Relaxed structures from a DFT study of a Ga vacancy near the interface of SiO2 on the polar faces of GaN

They can include metastable forms and reference structures, such as a clean host or a free molecule. Learned potentials proposed many of the starting structures, and made any amorphous part.

A periodic cell (Ga78H6N75O73Si33, charge +4, net moment 1 μB), relaxed in r2SCAN:
265
Lattice="11.4786 0 0 -0.4415 11.4701 0 0.483 -0.349 25.1699" pbc="T T T"
N 2.239 8.857 0.366
N 8.403 7.197 0.534
N 4.567 11.137 0.542
N 5.351 8.027 0.634
N 9.36 4.17 0.699
N 3.153 5.745 0.663
N 0.069 6.485 0.666
N 1.863 0.464 0.818
N 0.983 3.463 0.815
N 6.248 4.881 0.788
N 10.671 9.56 0.822
N 10.28 1.167 0.9
N 7.177 1.918 0.896
N 4.089 2.732 0.925
Ga 4.967 6.185 0.936
N 7.674 10.291 0.912
Ga 3.992 9.384 1.07
Ga 8.023 5.425 1.248
Ga 1.819 7.094 1.17
Ga 10.218 7.741 1.212
Ga 6.723 0.097 1.345
Ga 3.686 0.888 1.292
Ga 11.108 4.742 1.309
Ga 7.107 8.5 1.336
Ga 0.988 10.104 1.274
Ga 8.963 2.416 1.422
Ga 2.732 3.989 1.365
Ga 0.532 1.693 1.46
Ga 5.853 3.164 1.487
Ga 9.422 10.877 1.496
N 3.876 9.519 3.048
N 1.877 7.076 3.192
N 10.224 7.797 3.222
N 6.74 0.102 3.33
N 3.667 0.918 3.299
N 2.777 3.986 3.316
N 11.168 4.734 3.286
N 8.098 5.498 3.251
N 0.99 10.085 3.256
N 0.57 1.671 3.391
N 8.948 2.432 3.382
N 5.865 3.181 3.411
N 9.376 10.824 3.425
N 7.015 8.444 3.481
Ga 0.072 6.535 3.893
Ga 2.304 8.834 3.911
Ga 4.539 11.118 3.941
Ga 1.905 0.386 3.95
Ga 10.285 1.157 4.026
Ga 7.211 1.857 4.011
Ga 4.081 2.683 4.001
Ga 0.974 3.443 3.981
Ga 9.445 4.201 3.968
Ga 2.883 5.715 4.01
Ga 8.587 7.208 4.002
Ga 10.728 9.56 3.954
Ga 7.611 10.351 4.039
Ga 6.584 4.772 4.076
N 5.98 7.765 4.162
N 5.847 7.894 5.418
N 3.261 5.796 5.845
N 1.915 0.396 5.904
N 7.193 1.921 5.937
N 4.1 2.716 5.935
N 1.03 3.481 5.902
N 9.404 4.25 5.905
N 6.356 4.985 5.922
N 0.171 6.53 5.852
N 8.587 7.265 5.918
N 2.368 8.838 5.862
N 10.767 9.57 5.898
N 4.575 11.11 5.898
N 10.317 1.186 5.962
N 7.677 10.379 5.958
Ga 5.019 6.228 6.512
Ga 1.918 7.069 6.54
Ga 6.781 0.153 6.623
Ga 3.645 0.94 6.578
Ga 0.617 1.693 6.59
Ga 8.967 2.457 6.564
Ga 5.876 3.186 6.601
Ga 2.766 3.983 6.585
Ga 11.182 4.739 6.555
Ga 10.347 7.807 6.579
Ga 7.368 8.61 6.596
Ga 0.997 10.125 6.609
Ga 9.466 10.862 6.589
Ga 8.123 5.509 6.652
Ga 3.924 9.531 6.673
N 5.025 6.315 8.442
N 1.954 7.065 8.432
N 6.785 0.158 8.546
N 3.668 0.916 8.506
N 0.64 1.688 8.528
N 8.946 2.467 8.473
N 5.867 3.245 8.51
N 2.747 4.032 8.492
N 11.171 4.728 8.477
N 10.298 7.814 8.502
N 7.223 8.573 8.506
N 4.149 9.336 8.53
N 9.469 10.826 8.512
N 8.064 5.52 8.569
N 1.046 10.108 8.562
Ga 0.182 6.526 9.043
Ga 10.301 1.193 9.057
Ga 4.073 2.745 9.101
Ga 7.196 1.97 9.179
Ga 0.999 3.474 9.236
Ga 9.409 4.225 9.173
Ga 3.247 5.795 9.18
Ga 8.55 7.298 9.232
Ga 5.494 8.047 9.217
Ga 2.342 8.804 9.201
Ga 7.707 10.368 9.206
Ga 4.574 11.174 9.189
Ga 1.933 0.42 9.284
Ga 6.29 5.004 9.255
Ga 10.774 9.557 9.265
N 10.259 1.206 10.917
N 0.256 6.54 10.891
N 4.009 2.776 10.962
N 7.146 1.979 11.103
N 9.386 4.224 11.09
N 3.265 5.791 11.079
N 2.409 8.819 11.118
N 7.768 10.384 11.129
N 4.556 11.171 11.13
N 0.927 3.449 11.235
N 6.236 4.98 11.237
N 8.536 7.291 11.174
N 5.511 8.074 11.199
N 1.957 0.428 11.309
N 10.815 9.502 11.269
Ga 4.163 9.364 11.55
Ga 6.832 0.183 11.745
Ga 8.947 2.436 11.708
Ga 11.133 4.866 11.659
Ga 10.376 7.603 11.73
Ga 9.563 10.93 11.726
Ga 3.778 1.076 11.811
Ga 0.45 1.584 11.772
Ga 5.738 3.141 11.765
Ga 2.75 4.027 11.811
Ga 8.038 5.472 11.786
Ga 1.93 7.01 11.815
Ga 7.299 8.632 11.911
Ga 4.939 6.288 11.977
Ga 1.115 10.056 11.962
O 10.625 6.088 13.069
O 10.991 0.359 13.203
O 4.898 2.044 13.21
H 2.804 4.005 13.329
H 1.724 6.907 13.317
O 8.918 1.959 13.443
O 6.191 11.251 13.451
O 8.181 5.344 13.563
O 7.426 8.913 13.694
O 1.469 9.763 13.686
O 4.82 6.418 13.777
Si 9.83 0.929 14.288
Si 9.6 5.599 14.272
Si 7.086 10.33 14.43
O 8.519 11.097 14.729
Si 4.967 2.431 14.835
O 6.062 3.648 14.866
O 10.142 4.235 14.914
O 3.162 8.082 14.908
Si 2.395 9.503 14.974
O 3.563 10.646 14.951
Si 3.948 6.684 15.128
O 3.505 2.905 15.322
O 2.85 5.48 15.296
O 9.642 6.828 15.313
O 10.582 1.689 15.487
O 0.981 3.522 15.648
O 5.456 1.197 15.736
O 6.113 10.229 15.728
Si 10.897 3.224 15.933
Si 2.494 4.029 15.922
O 7.394 5.832 16.045
Si 4.749 11.08 15.982
Si 6.78 4.312 16.175
O 1.542 9.591 16.326
O 4.806 6.797 16.53
Si 8.526 6.947 16.471
O 7.897 3.28 16.708
O 8.183 8.524 16.669
O 10.487 9.881 16.858
O 5.612 4.446 17.297
O 10.348 3.391 17.461
O 2.606 4.124 17.506
Si 0.476 9.602 17.515
Si 9.015 9.651 17.505
O 4.23 10.818 17.487
O 8.095 10.969 17.695
Si 5.267 5.941 17.855
O 9.117 6.486 17.905
Si 8.823 3.205 18.049
O 0.5 8.17 18.298
O 0.876 10.794 18.559
O 6.593 6.426 18.702
O 8.599 1.819 18.833
Si 2.731 4.887 18.904
O 4.045 5.841 18.904
Si 4.875 -0.162 19.014
Si 8.004 0.329 18.997
O 9.381 9.2 19.032
O 8.347 4.357 19.1
Si 8.123 5.963 19.075
O 6.411 0.306 19.157
O 1.44 5.812 19.213
O 3.965 1.158 19.292
Si 0.968 7.309 19.584
O 2.893 3.681 19.953
O 4.029 10.052 19.996
Si 1.167 -0.12 20.074
O 1.597 1.43 20.277
Si 3.079 2.117 20.253
O 2.23 8.07 20.257
Si 9.411 10.107 20.378
O 8.134 11.089 20.356
O 8.573 6.596 20.497
O 10.688 11.084 20.56
O 11.217 7.148 20.667
Si 2.853 9.407 20.906
O 1.7 10.525 21.075
Si 9.749 7.373 21.284
O 9.423 8.947 21.509
O 3.892 2.217 21.668
O 5.343 0.042 22.254
O 3.208 8.963 22.466
Si 4.777 1.454 22.736
O 9.67 6.754 22.848
O 5.708 8.986 23.334
O 6.013 2.187 23.539
O 11.039 4.527 23.533
O 2.264 5.055 23.494
O 1.041 7.652 23.47
O 4.9 4.438 23.566
O 6.944 6.532 23.634
O 1.074 1.222 23.744
O 9.691 2.179 23.651
O 8.334 4.411 23.666
O 4.279 6.887 23.735
Si 2.19 8.73 23.7
Ga 5.589 10.731 23.698
Ga 6.6 3.91 23.822
Ga 0.676 5.906 23.825
O 7.775 -0.256 23.894
O 3.679 0.98 23.916
Si 8.507 7.022 23.924
O 8.234 8.6 23.871
O 1.513 10.204 23.859
O 9.886 10.594 23.886
Si 9.765 3.723 24.036
Si 3.714 5.38 23.984
Si 5.724 7.578 23.962
Ga 10.814 0.854 24.064
Si 2.263 0.277 24.212
Si 8.415 10.123 24.278
H 7.653 1.525 25.038
H 1.461 3.043 24.96
H 11.089 9.35 24.976
H 4.664 2.397 25.077

A periodic cell (Ga78H6N75O73Si33, charge +4, net moment 1 μB), relaxed in r2SCAN:
265
Lattice="11.4786 0 0 -0.4415 11.4701 0 0.483 -0.349 25.1699" pbc="T T T"
N 2.284 8.867 0.282
N 8.462 7.235 0.457
N 5.436 8.012 0.628
Ga 4.102 9.447 0.556
N 9.381 4.203 0.67
N 6.243 4.901 0.728
N 3.256 5.776 0.677
N 0.13 6.507 0.668
N 1.917 0.466 0.827
N 1.033 3.494 0.823
N 10.719 9.581 0.823
N 7.718 10.433 0.772
N 10.345 1.222 0.871
N 7.175 1.912 0.871
N 4.108 2.698 0.94
Ga 8.015 5.451 1.222
Ga 1.899 7.083 1.169
Ga 10.264 7.748 1.212
Ga 7.205 8.599 1.22
Ga 11.133 4.758 1.308
Ga 1.052 10.102 1.256
Ga 8.982 2.447 1.385
Ga 2.786 4.028 1.39
Ga 5.013 6.248 1.384
Ga 6.775 0.125 1.452
Ga 3.666 0.913 1.481
Ga 0.588 1.728 1.47
Ga 5.875 3.205 1.51
Ga 9.474 10.935 1.454
N 4.517 10.962 1.508
N 8.074 5.525 3.235
N 1.933 7.09 3.2
N 10.281 7.802 3.225
N 7.463 8.653 3.151
N 2.767 4.034 3.337
N 11.165 4.747 3.282
N 4.994 6.264 3.33
N 1.059 10.117 3.252
N 6.873 0.212 3.409
N 3.617 1.024 3.437
N 0.593 1.707 3.398
N 8.98 2.486 3.352
N 5.879 3.228 3.433
N 9.447 10.893 3.39
Ga 4.626 11.357 3.849
Ga 9.398 4.273 3.945
Ga 3.232 5.797 3.937
Ga 0.114 6.512 3.882
Ga 8.543 7.251 3.923
Ga 10.719 9.575 3.929
Ga 1.889 0.431 4.017
Ga 10.303 1.227 4.009
Ga 7.251 2.004 4.038
Ga 4.086 2.798 4.041
Ga 1.011 3.501 3.978
Ga 6.34 5.04 3.973
Ga 2.042 8.751 4.046
Ga 7.686 10.381 4.002
N 5.101 7.987 4.323
N 5.197 7.878 5.474
N 4.563 11.111 5.825
N 0.997 3.476 5.912
N 9.381 4.269 5.902
N 6.335 5.005 5.928
N 3.216 5.765 5.891
N 0.153 6.533 5.855
N 8.518 7.281 5.89
N 2.333 8.84 5.91
N 10.751 9.574 5.887
N 7.652 10.34 5.939
N 1.885 0.395 5.95
N 10.294 1.195 5.956
N 7.194 1.938 5.962
N 4.092 2.741 5.978
Ga 6.77 0.157 6.588
Ga 3.64 0.948 6.56
Ga 0.591 1.706 6.602
Ga 8.958 2.481 6.571
Ga 5.883 3.209 6.6
Ga 2.72 3.987 6.596
Ga 11.153 4.737 6.551
Ga 8.074 5.506 6.634
Ga 1.908 7.016 6.564
Ga 10.332 7.794 6.556
Ga 3.965 9.514 6.63
Ga 0.97 10.132 6.647
Ga 9.463 10.881 6.578
Ga 4.938 6.047 6.658
Ga 7.538 8.646 6.731
N 6.766 0.147 8.525
N 3.654 0.905 8.498
N 0.615 1.682 8.541
N 8.932 2.463 8.483
N 5.852 3.244 8.525
N 2.717 4.022 8.517
N 11.148 4.725 8.483
N 4.993 6.284 8.541
N 1.931 7.055 8.459
N 10.266 7.808 8.492
N 4.137 9.326 8.509
N 9.443 10.82 8.508
N 8.041 5.517 8.576
N 7.212 8.568 8.571
N 1.019 10.1 8.585
Ga 0.155 6.522 9.05
Ga 10.281 1.19 9.065
Ga 4.055 2.738 9.099
Ga 7.175 1.963 9.173
Ga 0.974 3.469 9.244
Ga 9.387 4.223 9.175
Ga 3.202 5.773 9.233
Ga 5.458 8.036 9.239
Ga 2.331 8.798 9.195
Ga 7.685 10.388 9.234
Ga 4.556 11.162 9.177
Ga 1.917 0.418 9.28
Ga 6.283 4.984 9.3
Ga 8.542 7.265 9.271
Ga 10.745 9.546 9.27
N 10.236 1.188 10.927
N 0.226 6.53 10.9
N 3.986 2.765 10.967
N 7.125 1.962 11.104
N 9.361 4.211 11.098
N 3.229 5.774 11.127
N 2.393 8.807 11.115
N 4.537 11.16 11.123
N 0.9 3.436 11.246
N 8.516 7.275 11.209
N 5.484 8.061 11.223
N 7.744 10.377 11.152
N 1.934 0.417 11.31
N 6.216 4.965 11.278
N 10.788 9.488 11.274
Ga 4.139 9.359 11.558
Ga 8.924 2.422 11.712
Ga 11.108 4.851 11.664
Ga 9.543 10.917 11.74
Ga 6.804 0.176 11.758
Ga 3.756 1.062 11.802
Ga 0.429 1.573 11.772
Ga 5.716 3.123 11.77
Ga 2.722 4.003 11.834
Ga 8.02 5.45 11.816
Ga 1.899 7.005 11.832
Ga 10.357 7.591 11.752
Ga 7.271 8.621 11.928
Ga 1.095 10.043 11.946
Ga 4.911 6.271 12.007
O 10.614 6.06 13.089
O 10.958 0.336 13.218
O 4.881 2.023 13.21
H 1.676 6.925 13.334
H 2.759 3.958 13.353
O 8.893 1.946 13.451
O 6.149 11.228 13.462
O 8.176 5.298 13.59
O 7.387 8.897 13.715
O 1.446 9.729 13.669
O 4.778 6.385 13.81
Si 9.797 0.911 14.297
Si 9.594 5.569 14.291
Si 7.044 10.315 14.445
O 8.476 11.086 14.745
Si 4.944 2.412 14.83
O 6.041 3.625 14.873
O 3.123 8.053 14.94
O 3.546 10.619 14.916
O 10.136 4.22 14.96
Si 2.371 9.483 14.956
Si 3.909 6.655 15.16
O 3.481 2.878 15.317
O 9.616 6.811 15.32
O 2.814 5.45 15.357
O 10.549 1.662 15.502
O 5.431 1.181 15.734
O 0.962 3.48 15.711
O 6.073 10.218 15.751
Si 10.875 3.189 15.968
Si 2.479 3.983 15.961
Si 4.703 11.069 15.972
O 7.362 5.805 16.051
Si 6.756 4.284 16.184
O 1.518 9.618 16.302
Si 8.492 6.92 16.469
O 4.773 6.775 16.56
O 7.87 3.25 16.727
O 8.137 8.498 16.661
O 10.452 9.845 16.805
O 5.59 4.417 17.307
O 10.317 3.338 17.497
O 2.637 4.022 17.548
Si 0.441 9.591 17.473
Si 8.987 9.629 17.464
O 4.122 10.84 17.466
O 8.088 10.959 17.677
Si 5.238 5.906 17.872
O 9.084 6.461 17.904
Si 8.788 3.171 18.072
O 0.495 8.153 18.241
O 0.801 10.796 18.519
O 6.564 6.401 18.714
O 8.547 1.784 18.866
Si 2.718 4.827 18.928
O 4.026 5.79 18.931
Si 4.803 -0.162 18.994
Si 7.949 0.293 18.967
O 9.36 9.185 18.992
O 6.358 0.255 19.083
O 8.32 4.331 19.115
O 1.413 5.764 19.149
Si 8.094 5.937 19.078
O 3.939 1.162 19.362
Si 0.949 7.265 19.514
Si 1.09 -0.132 20.037
O 2.859 3.659 20.027
O 3.971 10.025 19.962
O 2.218 8.005 20.202
O 1.548 1.399 20.289
Si 3.027 2.093 20.336
Si 9.367 10.088 20.334
O 8.007 10.986 20.347
O 8.549 6.595 20.485
O 10.588 11.13 20.493
O 11.197 7.132 20.586
Si 2.778 9.364 20.843
O 1.587 10.441 21.011
Si 9.753 7.358 21.241
O 9.418 8.938 21.465
O 5.466 0.196 21.841
O 3.758 2.138 21.801
O 3.204 8.979 22.401
Si 4.84 1.413 22.723
Ga 6.039 10.562 22.696
O 9.716 6.777 22.801
O 1.044 7.643 23.4
O 7.891 -0.284 23.539
O 6.032 2.163 23.533
O 4.94 4.437 23.49
O 11.07 4.566 23.511
O 2.348 5.084 23.541
O 7.02 6.626 23.505
O 9.809 2.198 23.618
O 8.353 4.38 23.611
Si 2.18 8.721 23.645
O 1.264 1.25 23.739
O 4.351 6.906 23.693
O 5.551 9.136 23.741
Ga 0.748 5.897 23.84
O 8.27 8.668 23.798
O 1.501 10.188 23.849
O 10.004 10.661 23.84
O 3.922 0.625 23.889
Ga 6.608 3.931 23.919
Si 8.575 7.078 23.88
Si 9.796 3.751 24.007
Si 3.812 5.389 24.034
Si 5.79 7.537 24.025
Ga 10.976 0.92 24.051
Si 2.386 0.226 24.221
Si 8.524 10.197 24.19
H 7.604 1.532 25.015
H 1.527 3.077 24.968
H 11.155 9.363 24.975
H 4.694 2.319 25.094

A periodic cell (Ga78H6N75O73Si33, charge +4, net moment 1 μB), relaxed in r2SCAN:
265
Lattice="11.4786 0 0 -0.4415 11.4701 0 0.483 -0.349 25.1699" pbc="T T T"
N 2.247 8.883 0.259
N 8.413 7.25 0.518
Ga 4.058 9.489 0.488
N 5.387 8.045 0.599
N 9.385 4.202 0.684
N 3.267 5.818 0.728
N 0.106 6.525 0.681
N 1.901 0.483 0.818
N 1.041 3.51 0.84
N 6.235 4.932 0.777
N 10.698 9.587 0.834
N 10.329 1.21 0.896
N 7.17 1.92 0.882
N 4.098 2.724 0.936
N 7.681 10.368 0.878
Ga 8.025 5.444 1.249
Ga 1.877 7.115 1.173
Ga 10.238 7.763 1.235
Ga 11.137 4.769 1.321
Ga 7.102 8.556 1.325
Ga 1.028 10.124 1.254
Ga 8.977 2.447 1.404
Ga 2.793 4.058 1.411
Ga 5.035 6.307 1.365
N 4.493 10.991 1.426
Ga 6.739 0.132 1.456
Ga 3.655 0.932 1.464
Ga 0.578 1.74 1.477
Ga 5.865 3.212 1.512
Ga 9.454 10.924 1.495
N 8.116 5.51 3.241
N 1.943 7.134 3.188
N 10.233 7.819 3.232
N 1.025 10.147 3.242
N 11.19 4.765 3.285
N 6.84 0.213 3.404
N 3.612 1.063 3.418
N 0.59 1.734 3.403
N 8.985 2.48 3.359
N 5.883 3.26 3.429
N 2.838 4.135 3.35
N 6.93 8.393 3.439
N 9.368 10.848 3.417
N 5.203 6.591 3.464
Ga 5.05 -0.044 3.92
Ga 0.106 6.536 3.898
Ga 1.887 0.455 4.02
Ga 10.296 1.207 4.029
Ga 7.258 2.006 4.049
Ga 1.046 3.535 3.991
Ga 9.441 4.254 3.966
Ga 6.429 5.013 4.015
Ga 3.259 5.916 3.987
Ga 8.551 7.221 3.982
Ga 2.022 8.796 4.043
Ga 10.697 9.583 3.958
Ga 4.093 2.831 4.061
N 5.74 7.801 4.079
Ga 7.598 10.354 4.064
N 5.586 7.961 5.493
N 4.579 11.116 5.831
N 1.906 0.406 5.94
N 1.04 3.492 5.912
N 9.42 4.259 5.905
N 6.371 5.004 5.927
N 3.272 5.803 5.893
N 0.175 6.548 5.852
N 8.571 7.271 5.903
N 2.376 8.847 5.877
N 10.787 9.579 5.892
N 10.315 1.184 5.962
N 7.21 1.947 5.96
N 4.115 2.739 5.979
N 7.67 10.336 5.961
Ga 4.137 9.365 6.475
Ga 6.795 0.161 6.594
Ga 3.659 0.933 6.572
Ga 0.613 1.714 6.603
Ga 8.982 2.474 6.578
Ga 5.898 3.228 6.61
Ga 2.772 4.018 6.596
Ga 11.189 4.748 6.557
Ga 8.116 5.505 6.64
Ga 5.035 6.23 6.553
Ga 1.934 7.036 6.553
Ga 10.332 7.811 6.57
Ga 7.295 8.552 6.564
Ga 1.02 10.137 6.641
Ga 9.463 10.852 6.587
N 1.954 7.06 8.442
N 4.182 9.309 8.42
N 6.791 0.151 8.517
N 3.675 0.908 8.495
N 0.638 1.689 8.538
N 8.955 2.464 8.484
N 5.877 3.246 8.524
N 2.746 4.028 8.509
N 11.175 4.729 8.482
N 5.03 6.299 8.485
N 10.298 7.81 8.494
N 7.219 8.556 8.493
N 9.472 10.821 8.508
N 8.071 5.514 8.571
N 1.051 10.105 8.572
Ga 0.183 6.529 9.048
Ga 10.303 1.186 9.062
Ga 4.079 2.74 9.091
Ga 2.386 8.809 9.147
Ga 4.575 11.134 9.125
Ga 7.196 1.961 9.17
Ga 1.004 3.476 9.241
Ga 9.413 4.226 9.177
Ga 3.252 5.787 9.193
Ga 8.548 7.29 9.224
Ga 5.491 8.04 9.214
Ga 7.705 10.351 9.183
Ga 1.939 0.419 9.274
Ga 6.298 5 9.271
Ga 10.776 9.548 9.259
N 10.259 1.192 10.923
N 0.25 6.528 10.899
N 4.007 2.765 10.956
N 7.145 1.961 11.097
N 9.385 4.212 11.099
N 3.261 5.779 11.092
N 2.422 8.813 11.078
N 7.764 10.368 11.114
N 4.557 11.155 11.08
N 0.925 3.439 11.244
N 8.536 7.279 11.176
N 5.509 8.061 11.206
N 1.954 0.415 11.304
N 6.235 4.969 11.258
N 10.812 9.488 11.259
Ga 4.167 9.359 11.531
Ga 6.823 0.162 11.721
Ga 8.942 2.422 11.706
Ga 11.131 4.854 11.667
Ga 10.373 7.593 11.729
Ga 9.559 10.912 11.718
Ga 3.781 1.057 11.777
Ga 0.451 1.573 11.762
Ga 5.737 3.125 11.754
Ga 2.751 4.014 11.815
Ga 8.038 5.46 11.794
Ga 1.933 7.01 11.8
Ga 7.295 8.62 11.904
Ga 1.12 10.034 11.927
Ga 4.932 6.278 11.992
O 10.627 6.062 13.092
O 10.953 0.318 13.215
O 4.891 2.018 13.199
H 2.807 3.991 13.334
H 1.733 6.929 13.306
O 8.898 1.946 13.445
O 6.146 11.208 13.425
O 8.176 5.325 13.574
O 7.412 8.896 13.694
O 1.453 9.693 13.651
O 4.771 6.41 13.797
Si 9.795 0.902 14.287
Si 9.594 5.574 14.285
Si 7.043 10.308 14.421
Si 4.939 2.396 14.819
O 8.459 11.093 14.751
O 6.035 3.61 14.885
O 3.526 10.603 14.925
O 10.114 4.217 14.962
O 3.102 8.036 14.994
Si 2.353 9.465 14.959
Si 3.912 6.646 15.159
O 3.472 2.856 15.311
O 2.828 5.431 15.349
O 9.614 6.802 15.335
O 10.549 1.655 15.494
O 5.424 1.162 15.723
O 0.951 3.482 15.697
O 6.065 10.2 15.723
Si 2.474 3.969 15.948
Si 10.864 3.182 15.959
Si 4.699 11.051 15.961
O 7.373 5.763 16.071
Si 6.751 4.249 16.202
O 1.471 9.622 16.291
Si 8.489 6.893 16.484
O 4.787 6.747 16.558
O 7.854 3.204 16.749
O 8.108 8.464 16.685
O 10.407 9.833 16.829
O 5.587 4.389 17.327
O 10.311 3.318 17.494
O 2.62 4.013 17.538
Si 0.407 9.589 17.473
Si 8.946 9.602 17.487
O 4.137 10.824 17.466
O 8.039 10.926 17.712
Si 5.235 5.882 17.878
O 9.082 6.445 17.926
Si 8.789 3.142 18.082
O 0.467 8.157 18.257
O 0.765 10.799 18.517
O 6.558 6.371 18.735
O 8.557 1.757 18.891
Si 2.696 4.822 18.915
O 4.01 5.776 18.927
Si 4.783 -0.164 18.991
Si 7.922 0.281 18.997
O 9.319 9.162 19.019
O 6.332 0.271 19.118
O 8.323 4.305 19.126
O 1.392 5.762 19.143
Si 8.091 5.911 19.094
O 3.901 1.153 19.344
Si 0.926 7.259 19.52
Si 1.055 -0.139 20.036
O 2.822 3.653 20.018
O 3.944 10.03 19.968
O 2.202 7.993 20.204
O 1.522 1.388 20.301
Si 2.999 2.088 20.323
Si 9.336 10.068 20.357
O 7.966 10.963 20.39
O 8.543 6.561 20.513
O 10.553 11.117 20.501
O 11.182 7.123 20.61
Si 2.749 9.36 20.839
O 1.548 10.425 21.006
Si 9.737 7.341 21.268
O 9.393 8.921 21.493
O 5.47 0.206 21.844
O 3.754 2.142 21.779
O 3.162 8.981 22.403
Si 4.827 1.42 22.713
Ga 6.072 10.584 22.677
O 9.691 6.781 22.847
O 0.999 7.65 23.396
O 6.023 2.171 23.522
O 4.912 4.426 23.549
O 11.055 4.563 23.517
O 6.999 6.606 23.522
O 9.784 2.192 23.64
O 2.326 5.093 23.624
Si 2.128 8.737 23.636
O 7.828 -0.286 23.689
O 1.22 1.259 23.746
O 8.338 4.382 23.655
O 4.335 6.904 23.679
O 5.532 9.13 23.665
O 8.213 8.661 23.833
O 1.458 10.208 23.84
O 3.888 0.647 23.873
Ga 6.593 3.93 23.922
Ga 0.713 5.911 23.855
Si 8.542 7.078 23.92
O 9.941 10.645 23.903
Si 9.788 3.745 24.027
Si 5.771 7.549 23.992
Ga 10.941 0.903 24.076
Si 3.8 5.406 24.071
Si 2.357 0.243 24.213
Si 8.473 10.168 24.281
H 7.605 1.532 25.026
H 1.544 3.1 24.985
H 11.121 9.373 24.988
H 4.671 2.354 25.088
